Calculated properties

F atom loss from gaseous ZnFI to form ZnI
functional: ωB97M-V//ωB97X-D3(BJ)
remark: not checked against measurements
BDE at 0 K: 5.09 eV

a-InGaZnO (In:Ga:Zn = 5:1:3), In atom (neighbours O at 2.00, 2.11, 2.13, 2.22 and 2.46 Å; nearest metal Ga at 2.89 Å; 2.68 Å from the defect) at an O vacancy (charge +2; the missing O was bonded to 2 In and 1 Zn; nearest metals Zn at 2.2 Å, In at 2.3 Å, In at 2.7 Å, Zn at 3.2 Å and In at 3.3 Å)
functional: r²SCAN
remark: not checked against measurements; a learned potential made the glass; without the cell's charged background, about 0.2 eV higher per unit of positive charge; with the core hole its sign may differ
initial-state In 1s core-level binding energy shift relative to the In average in the defect-free film: 1.13 eV
initial-state In 1s core-level shift (CLS) from the same atom's binding energy in the pristine structure: 0.63 eV

rearranged LaH2(NH2)⁺ → LaH(NH2)⁺ + H (gas phase)
functional: ωB97M-V//ωB97X-D3(BJ)
remark: not checked against measurements
dissociation energy at 0 K: 1.64 eV

polar orthorhombic (Pca21) HfO2 with La on 12.5% of the cation sites and compensating vacancies on 3.12% of the O sites, with the dopants clustered on neighbouring sites, stress-free, Hf28La4O62 cell
functional: HSE
remark: not checked against measurements; the polar phase is strongly distorted
orientationally averaged ε_∞: 4.33

clean tungsten (110) surface, full inhibitor layer of trimethylamine (bound by NMe3 → C3H8N* + ½ H2), supercell area 1.48 nm², surface density 3.4 molecules per nm²
functional: r²SCAN+rVV10
remark: its electronic state is in doubt
maximum opening diameter after the weakest-bound molecule is lost: 3.3 Å
projected vdW area of the molecules per unit surface area, overlaps counted once: 0.84
maximum opening diameter: 1.6 Å
average height of each molecule's highest atom above the surface: 4.1 Å

reaction Pt(CH3)2(Cp)* → Pt(CH3)2* + (Cp)* on Si-terminated PtSi(011) (axes b < a < c)
functional: rev-vdW-DF2
remark: this method missed its lab check; the barrier may be far too high, as the path may not begin at the reactant's lowest pose
transition-state energy relative to the adsorbed reactant: 0.33 eV

bare Si(100), with buckled dimers (p(2×2)), etch step CHF3(g) → CHF2 (on 1 Si) + F (on 1 Si) (CHF3 breaking its C-F bond), 1.18 nm² cell
functional: transition-state theory on HSE06-D3(BJ)//r²SCAN+rVV10
remark: not checked against measurements
base-10 logarithm of the forward rate per unoccupied site in s⁻¹, from the gas at 1 Torr, 25 °C: -7.2
base-10 logarithm of the forward rate per unoccupied site in s⁻¹, from the gas at 1 Torr, 250 °C: -3.3
base-10 logarithm of the forward rate per unoccupied site in s⁻¹, from the gas at 1 Torr, 600 °C: -1.0
log10(k/s⁻¹) from the adsorbed state at 25 °C: -0.5
log10(k/s⁻¹) from the adsorbed state at 250 °C: 4.7
log10(k/s⁻¹) from the adsorbed state at 600 °C: 7.5

orthorhombic LaRh3Si2 (Imma, No. 74), axis convention c < a < b
functional: r²SCAN
lattice constant a: 7.143 Å
length of lattice vector b: 9.804 Å
c-axis length: 5.629 Å

gaseous GeCl3(NEtMe), name: trichloro(ethylmethylamino)germane
functional: ωB97X-D3(BJ)
Hirshfeld atomic charge of Ge: 0.45 e
least positive Hirshfeld partial charge among the chlorine atoms: -0.15 e
maximum Cl partial atomic charge (Hirshfeld): -0.13 e
q_Hirshfeld(NEtMe): -0.05 e

net reaction RuCl4(gas) + 2 SiH4(gas) → Ru(solid) + 2 SiCl2(gas) + 4 H2(gas)
functional: ωB97M-V with measured sublimation enthalpies
remark: this method missed its lab check
enthalpy of reaction at 298 K: -3.30 eV

intermediate in the aqueous cleavage of the Zr-O bond of Zr(OH)3-OZr(OH)3 (a cluster model of ZrO2) by HF with H3O⁺, 3 further explicit waters, etchant at 1 mol/L, its parts already together, a path on which the metal first binds the new group; at this point: with the bond whole and a new group other than water on the metal
functional: B3LYP-D4/C-PCM
d(Zr–O) for the bond to the leaving group: 2.168 Å
d(Zr–F) of the new bond: 1.990 Å
∠(new ligand–central atom–leaving group): 89 degrees

the gas-phase protolysis SiH(CH3)3 + HCl → SiCl(CH3)3 + H2
functional: ωB97X-D3(BJ)
d(Si-H) for the reacting bond of reactant 1: 1.49 Å
Mayer bond order (MBO) of the reactive Si–H bond in the first reactant: 0.94
Si Hirshfeld charge (first reactant): 0.36 e
separation between the H and Cl atoms of the second reactant's reacting bond: 1.28 Å
Mayer's bond order for the reacting hydrogen-chlorine bond in the second-listed reactant: 0.99